[HSE06 on r²SCAN+rVV10 geometries] polar orthorhombic (Pca21) ZrO2 with Ca on 3.12% of the cation sites and Mo on 3.12% of the cation sites, stress-free, one quasi-random Zr30CaMoO64 cell, lowest unconstrained path found for polarization reversal in 32 formula units: calculated band gap (at the transition state) = 3.57 eV
[HSE06 on r²SCAN geometries] amorphous multicomponent oxide with In, Ga and Zn cations in a mole ratio of 2:1:3, Zn atom (bonded to 4 O; 1.74 Å from the defect) at an O vacancy holding two H (charge +2; as one H on metal and a hydroxyl; the missing O was bonded to 1 In and 3 Zn; nearest metals Zn at 1.7 Å, Zn at 2.2 Å, Zn at 2.2 Å, In at 2.5 Å and Zn at 3.0 Å) (remark: such values missed their lab check; a learned potential made the glass): quadrupole coupling C_Q of ⁶⁷Zn = 20.5 MHz
[HSE06+rVV10 on r²SCAN+rVV10 geometries] one Hf atom on free-standing monolayer 1H-MoS2 with O in place of one S of the upper face (remark: the same calculation in r2SCAN+rVV10 missed its lab check; a lower state that displaces an atom of the sheet isn't counted): binding energy (at its deepest site, against the free atom, positive if bound) = 4.64 eV, energy relative to an adatom on the pristine sheet (at its deepest site) = -2.01 eV
[ωB97X-D3(BJ)] product adduct in the gas-phase ligand-exchange reaction of PtF6 with Al(CH3)3 to give Pt(CH3)F5 and Al(CH3)2F, S = 1: net spin population on the first reactant's atoms = 0.88
[r2SCAN] alpha-quartz silica (space group P3221, trigonal), C–vacancy defect pair (C_Si–V_Si), charge 0, C1 symmetry, local vibrational mode: the 2nd highest of 5, in a phonon gap (remark: its lab check passed, but had no case like this; may depend on the cell's size and k-points): isotope shift of the harmonic wavenumber (¹³C in place of ¹²C at the defect's C) = -9.4 cm-1, isotope shift of the harmonic wavenumber (¹⁸O in place of ¹⁶O at the defect's O) = -3.5 cm-1
[PBE0-D3(BJ)/SMD//B3LYP-D4] the aqueous cleavage of the Sn-O bond of Sn(OH)3-OSn(OH)3 (a cluster model of SnO2) by NH3, 3 further explicit waters, etchant at 1 mol/L, a path on which the metal first binds the new group (remark: this method missed its lab check; the change with temperature is unreliable; the metal has fewer neighbors than in many solids, so may react far more easily than its film; the metal may hold too few waters; ωB97M-V's barriers on metals are below measured ones; forms with a further bridge, which can be much lower, were left out): log10 of the Eyring rate per bond in s⁻¹ (80 °C, 1 mol/L of etchant) = 4.9
[LAK on r²SCAN geometries] amorphous In-Ga oxide (In:Ga = 1:1), In atom (neighbours O at 2.09, 2.09, 2.10, 2.13 and 2.15 Å; nearest metal Ga at 3.20 Å; 2.33 Å from the defect) at an O vacancy (charge +2; the missing O was bonded to 3 In and 1 Ga; nearest metals Ga at 2.0 Å, In at 2.3 Å, In at 2.5 Å, In at 2.7 Å and In at 3.3 Å) (remark: such values missed their lab check, which had only other elements; a learned potential made the glass): quadrupole coupling C_Q of ¹¹⁵In = 298 MHz, field-gradient asymmetry η = 0.52
[r2SCAN] amorphous InGaZnO4 (cooled at 3 K/ps), Ga atom (bonded to 4 O at 1.82 to 1.90 Å), defect-free, quenched sample 3 (remark: such values missed their lab check; a learned potential made the glass): quadrupole coupling C_Q of ⁷¹Ga = 18.8 MHz, field-gradient asymmetry η = 0.47